- HfAg5 (P4/mmm, tetragonal): DFT-PBEsol ab-plane ρ × λ 9.140 10⁻¹⁶ Ω m², (ρλ)_c 13.89 10⁻¹⁶ Ω m², Poisson's ratio (Voigt–Reuss–Hill average) 0.383, v_L (polycrystal) 3.709 km/s, v_t (polycrystal) 1.618 km/s, elastic-constant Debye temperature T_D 210.2 K
- Ag2Cu3In (P-62m, hexagonal): PET-MAD-S 1.6 (machine-learned potential) volume per atom 15.2 Å^3/atom
- BaSr2Cd (I4/mmm, tetragonal): PET-OMat-S (machine-learned potential) E_f -0.17 eV per atom
- ordered PbSe0.6Te0.4 (Immm, orthorhombic): WC calculated VBM–CBM gap 0.32 eV
- Ta5W (P-1, triclinic): HISS volume per atom 17.7 Å^3/atom
- SnTaNbO6 (Cm, monoclinic): OFR2 orientationally averaged effective hole mass (harmonic average) 1.834 m_e
- Y3PdAg2 (P4/mmm, tetragonal), at 1.5 GPa: PET-MAD-S 1.6 (machine-learned potential) (remark: without LO-TO splitting) highest optical phonon frequency at Γ 163 1/cm
- Sr2Ag2MgO2Se2 (I4/mmm): AK13 relative permittivity ε_r (electronic contribution, averaged over directions) 5.240, orientationally averaged refractive index in the long-wavelength limit 2.289